DFT results

formula & symmetry & theory & remark & result \\
\hline
Y2AgNpO8 & C2/m & r²SCAN shifted to the HSE06 gap & Its Ag is formally divalent, but has no moment here. Opposed spins weren't tried, and may lie lower and have a far wider gap, so this state and its values may be false & refractive index at 589 nm (at 21° from a) 2.09; refractive index at 589 nm (at 29° from c) 2.46; refractive index at 589 nm (along b) 2.59 \\
C$_{23}$H$_{16}$ & P$\bar{1}$, triclinic & r²SCAN+rVV10 shifted to the HSE06 gap & - & refractive index at 589 nm (nearly perpendicular to the bc plane) 1.70; refractive index at 589 nm (at 17° from c) 2.08; refractive index at 589 nm (at 35° from b) 2.23 \\
C$_{12}$H$_{17}$Cl$_{2}$NO$_{4}$ & P$\bar{1}$, triclinic & r²SCAN+rVV10 shifted to the HSE06 gap & - & refractive index at 589 nm (at 28° from a) 1.57; refractive index at 589 nm (at 55° from c) 1.81; refractive index at 589 nm (at 24° from b) 2.17 \\
monoclinic LiTiBr4 & P2/m, no. 10 & r²SCAN+U+rVV10 shifted to the HSE06 gap & - & refractive index at 589 nm (at 32° from c) 1.99; refractive index at 589 nm (along b) 2.06; refractive index at 589 nm (at 32° from a) 2.19 \\
MgCr$_{5}$S$_{8}$ & I$\bar{4}$m2, tetragonal & r²SCAN shifted to the HSE06 gap & - & refractive index at 589 nm (across c) 3.19; refractive index at 589 nm (along c) 3.42 \\
Ra$_{3}$Sc$_{2}$O$_{5}$F$_{2}$ & I4/mmm, tetragonal & r²SCAN shifted to the HSE06 gap & - & refractive index at 589 nm (across c) 1.95; refractive index at 589 nm (along c) 1.93 \\
Cs$_{2}$BeTiS$_{4}$ & Fddd, orthorhombic & r²SCAN+rVV10 shifted to the HSE06 gap & - & refractive index at 589 nm (along a) 2.27; refractive index at 589 nm (along b) 2.06; refractive index at 589 nm (along c) 2.05 \\
Hg$_{4}$OF$_{6}$ & P6$_{3}$mc, hexagonal & r²SCAN shifted to the HSE06 gap & - & refractive index at 589 nm (across c) 2.06; refractive index at 589 nm (along c) 2.05 \\
BaSrCu$_{2}$Se$_{2}$F$_{2}$ & P4mm, tetragonal & r²SCAN shifted to the HSE06 gap & - & refractive index at 589 nm (across c) 2.54; refractive index at 589 nm (along c) 2.32 \\
CaV$_{3}$O(PO$_{4}$)$_{3}$ & P2$_{1}$, monoclinic & r²SCAN+U shifted to the HSE06 gap & - & refractive index at 589 nm (along b) 1.80; refractive index at 589 nm (at 20° from c) 1.81; refractive index at 589 nm (at 30° from a) 1.85 \\
Si$_{2}$H$_{6}$S & Pbcn, orthorhombic & r²SCAN+rVV10 shifted to the HSE06 gap & - & refractive index at 589 nm (along a) 1.78; refractive index at 589 nm (along b) 1.83; refractive index at 589 nm (along c) 1.79 \\
Rb$_{3}$Pb$_{2}$Br$_{3}$Cl$_{4}$ & Imm2, orthorhombic & r²SCAN shifted to the HSE06 gap+SOC & - & refractive index at 589 nm (along a) 2.40; refractive index at 589 nm (along b) 2.04; refractive index at 589 nm (along c) 2.04 \\
Pt$_{2}$HfO$_{6}$ & P$\bar{3}$1m, trigonal & r²SCAN shifted to the HSE06 gap & - & refractive index at 589 nm (across c) 2.66; refractive index at 589 nm (along c) 2.47 \\
BaSmCl$_{5}$ & C2/c, monoclinic & r²SCAN+rVV10 shifted to the HSE06 gap & - & refractive index at 589 nm (at 43° from c) 1.87; refractive index at 589 nm (at 46° from a) 1.90; refractive index at 589 nm (along b) 1.90 \\
BaLaSi4N7 & P63mc & r²SCAN shifted to the HSE06 gap & - & refractive index at 589 nm (across c) 2.22; refractive index at 589 nm (along c) 2.23 \\
BaLaScO$_{4}$ & I4mm, tetragonal & r²SCAN shifted to the HSE06 gap & - & refractive index at 589 nm (across c) 2.06; refractive index at 589 nm (along c) 2.11 \\